DFT results

According to B2GP-PLYP-D3(BJ)//ωB97X-D3(BJ), gaseous GaO2⁺ (triplet, cation of: gallium dioxide) (remark: the singlet is spin-contaminated, so the true gap is probably about twice this; a ground state's spin is unsure) has a singlet–triplet electronic energy gap (ES − ET) of 0.01 eV.
At the B2GP-PLYP-D3(BJ)//ωB97X-D3(BJ) level, gaseous PdBr⁺ (triplet, cation of: palladium monobromide) (remark: the singlet is spin-contaminated, so the true gap is probably about twice this) shows a singlet–triplet electronic energy gap (ES − ET) of 0.10 eV.
According to B2GP-PLYP-D3(BJ)//ωB97X-D3(BJ), gaseous Mo(EtCp)(CO)⁺ (triplet, cation of: carbonyl(ethylcyclopentadienyl)molybdenum) (remark: the singlet is spin-contaminated, so the true gap may differ much) has a singlet–triplet electronic energy gap (ES − ET) of 0.30 eV.
At the r2SCAN-D4//ωB97X-D3(BJ) level, gaseous ZrI⁺ (triplet, cation of: zirconium monoiodide) (remark: the singlet is spin-contaminated, so the true gap is probably about twice this) shows a singlet–triplet electronic energy gap (ES − ET) of 0.22 eV.
According to r2SCAN-D4//ωB97X-D3(BJ), gaseous Pd(OH)2 (name: dihydroxopalladium) (remark: the singlet is spin-contaminated, so the true gap is probably about twice this) has a singlet–triplet electronic energy gap (ES − ET) of 0.11 eV.
At the r2SCAN-D4//ωB97X-D3(BJ) level, gaseous Ni(O2CH)⁻ (triplet, anion of: (formato)nickel) (remark: the singlet is spin-contaminated, so the true gap is probably about twice this; a ground state's spin is unsure) shows a singlet–triplet electronic energy gap (ES − ET) of 0.22 eV.
According to PBE0-D3(BJ)//ωB97X-D3(BJ), gaseous IrF2Cl2⁻ (triplet, anion of: dichlorodifluoroiridium) (remark: the singlet is spin-contaminated, so the true gap is probably about twice this) has a singlet–triplet electronic energy gap (ES − ET) of 0.36 eV.
At the PBE0-D3(BJ)//ωB97X-D3(BJ) level, gaseous NI2⁻ (triplet, in loosely held pieces, anion of: nitrogen diiodide) shows a singlet–triplet electronic energy gap (ES − ET) of 0.35 eV.
At the PBE0-D3(BJ)//ωB97X-D3(BJ) level, gaseous RuOF3⁺ (triplet, cation of: trifluorooxoruthenium) (remark: the singlet is spin-contaminated, so the true gap is probably about twice this) shows a singlet–triplet electronic energy gap (ES − ET) of 0.26 eV.
According to B2GP-PLYP-D3(BJ)//ωB97X-D3(BJ), gaseous Rh(OMe)2⁻ (triplet, rearranged, anion of: dimethoxorhodium) has a singlet–triplet electronic energy gap (ES − ET) of 0.36 eV.
According to B2GP-PLYP-D3(BJ)//ωB97X-D3(BJ), gaseous ReO(OMe) (name: methoxooxorhenium) (remark: the singlet is spin-contaminated, so the true gap is probably about twice this) has a singlet–triplet electronic energy gap (ES − ET) of 0.29 eV.
At the B2GP-PLYP-D3(BJ)//ωB97X-D3(BJ) level, gaseous WCl2(NH2)⁻ (triplet, anion of: amidodichlorotungsten) (remark: the singlet is spin-contaminated, so the true gap is probably about twice this; a ground state's spin is unsure) shows a singlet–triplet electronic energy gap (ES − ET) of 0.37 eV.
According to r2SCAN-D4//ωB97X-D3(BJ), gaseous NiCl(NH2) (name: amidochloronickel) (remark: the singlet is spin-contaminated, so the true gap is probably about twice this) has a singlet–triplet electronic energy gap (ES − ET) of 0.47 eV.
According to B2GP-PLYP-D3(BJ)//ωB97X-D3(BJ), gaseous Ru(allyl)I (name: (allyl)iodoruthenium) (remark: the singlet is spin-contaminated, so the true gap is probably about twice this) has a singlet–triplet electronic energy gap (ES − ET) of 0.37 eV.
According to ωB97M-V//ωB97X-D3(BJ), gaseous Te(tBu)⁺ (triplet, cation of: (tert-butyl)tellurium) (remark: the singlet is spin-contaminated, so the true gap is probably about twice this) has a singlet–triplet electronic energy gap (ES − ET) of 0.32 eV.
At the B2GP-PLYP-D3(BJ)//ωB97X-D3(BJ) level, gaseous MoOCl(NEt2) (name: chloro(diethylamido)oxomolybdenum) (remark: the singlet is spin-contaminated, so the true gap may differ much; a ground state's spin is unsure) shows a singlet–triplet electronic energy gap (ES − ET) of 0.08 eV.
At the PBE0-D3(BJ)//ωB97X-D3(BJ) level, gaseous RhF5 (name: rhodium pentafluoride) (remark: the singlet is spin-contaminated, so the true gap is probably about twice this) shows a singlet–triplet electronic energy gap (ES − ET) of 0.25 eV.
According to r2SCAN-D4//ωB97X-D3(BJ), gaseous TaF(NH2)⁺ (triplet, cation of: amidofluorotantalum) (remark: the singlet is spin-contaminated, so the true gap is probably about twice this; a ground state's spin is unsure) has a singlet–triplet electronic energy gap (ES − ET) of 0.13 eV.
At the B2GP-PLYP-D3(BJ)//ωB97X-D3(BJ) level, gaseous BH(AsH3) (name: (arsine)hydridoboron) (remark: a ground state's spin is unsure; a species has a lower, rearranged form; the neutral has a lower form) shows a singlet–triplet electronic energy gap (ES − ET) of 0.04 eV.
According to r2SCAN-D4//ωB97X-D3(BJ), gaseous RhF(OH)⁺ (triplet, cation of: fluoro(hydroxo)rhodium) (remark: the singlet is spin-contaminated, so the true gap is probably about twice this) has a singlet–triplet electronic energy gap (ES − ET) of 0.23 eV.
At the r2SCAN-D4//ωB97X-D3(BJ) level, gaseous Zr(NEtMe)⁺ (triplet, rearranged, cation of: (ethylmethylamido)zirconium) (remark: the singlet is spin-contaminated, so the true gap is probably about twice this) shows a singlet–triplet electronic energy gap (ES − ET) of 0.21 eV.
According to B2GP-PLYP-D3(BJ)//ωB97X-D3(BJ), gaseous PdI⁺ (triplet, cation of: palladium monoiodide) (remark: the singlet is spin-contaminated, so the true gap is probably about twice this; a ground state's spin is unsure) has a singlet–triplet electronic energy gap (ES − ET) of 0.08 eV.
According to B2GP-PLYP-D3(BJ)//ωB97X-D3(BJ), gaseous PdOBr⁺ (triplet, cation of: bromooxopalladium) (remark: the singlet is spin-contaminated, so the true gap may differ much; a ground state's spin is unsure) has a singlet–triplet electronic energy gap (ES − ET) of 0.33 eV.
At the PBE0-D3(BJ)//ωB97X-D3(BJ) level, gaseous HfI⁻ (triplet, anion of: hafnium monoiodide) (remark: the singlet is spin-contaminated, so the true gap is probably about twice this) shows a singlet–triplet electronic energy gap (ES − ET) of 0.25 eV.
At the r2SCAN-D4//ωB97X-D3(BJ) level, gaseous RhI (name: rhodium monoiodide) (remark: the singlet is spin-contaminated, so the true gap is probably about twice this) shows a singlet–triplet electronic energy gap (ES − ET) of 0.40 eV.
According to PBE0-D3(BJ)//ωB97X-D3(BJ), gaseous V(OMe)2⁺ (triplet, cation of: dimethoxovanadium) (remark: the singlet is spin-contaminated, so the true gap is probably about twice this) has a singlet–triplet electronic energy gap (ES − ET) of 0.34 eV.
At the r2SCAN-D4//ωB97X-D3(BJ) level, gaseous W(O)H2 (name: dihydridooxotungsten) (remark: the singlet is spin-contaminated, so the true gap is probably about twice this) shows a singlet–triplet electronic energy gap (ES − ET) of 0.19 eV.
At the r2SCAN-D4//ωB97X-D3(BJ) level, gaseous WH2Cl2 (name: dichlorodihydridotungsten) (remark: the singlet is spin-contaminated, so the true gap is probably about twice this) shows a singlet–triplet electronic energy gap (ES − ET) of 0.30 eV.
At the r2SCAN-D4//ωB97X-D3(BJ) level, gaseous CrCl3⁺ (triplet, cation of: chromium trichloride) (remark: the singlet is spin-contaminated, so the true gap is probably about twice this) shows a singlet–triplet electronic energy gap (ES − ET) of 0.39 eV.
At the ωB97M-V//ωB97X-D3(BJ) level, gaseous Si(NMe2)⁻ (triplet, anion of: (dimethylamido)silicon) (remark: the singlet is spin-contaminated, so the true gap may differ much; a ground state's spin is unsure) shows a singlet–triplet electronic energy gap (ES − ET) of 0.04 eV.
At the PBE0-D3(BJ)//ωB97X-D3(BJ) level, gaseous IrS3⁻ (triplet, anion of: iridium trisulfide) (remark: the singlet is spin-contaminated, so the true gap is probably about twice this) shows a singlet–triplet electronic energy gap (ES − ET) of 0.28 eV.
At the B2GP-PLYP-D3(BJ)//ωB97X-D3(BJ) level, gaseous MoF4 (name: molybdenum tetrafluoride) (remark: the singlet is spin-contaminated, so the true gap is probably about twice this) shows a singlet–triplet electronic energy gap (ES − ET) of 0.44 eV.